Simulation summary

We ran HSE06+D3 on Sb8Se3S9 in P-1 and found that its net spin moment is 0.00 μB per atom.
When monoclinic CeCuS2 in P21/c, No. 14 is calculated with r2SCAN (remark: without scattering by spins), the r2SCAN-BTE κl ∥ a at 300 K is 1.08 W/m-K, the r2SCAN lattice thermal conductivity κL in the b direction at 300 K from the phonon Boltzmann equation is 1.12 W/m-K, the c-axis κ_lat at 300 K from first-principles Boltzmann transport (r²SCAN) is 1.09 W/m-K, the average LTC at 300 K excluding isotope scattering, from r2SCAN Boltzmann transport calculations is 1.10 W/m-K and the κL along the highest-κ direction at 300 K (r2SCAN, BTE) is 1.12 W/m-K.
We ran r2SCAN on Ti2Nb3W5Si8N22 in P-6m2 and found that its difference in reflectivity between polarization directions at a wavelength of 555 nm is 1 points.
When SrThTa2O8 in P2 is calculated with r2SCAN, the volume is 13.5 Å3/atom.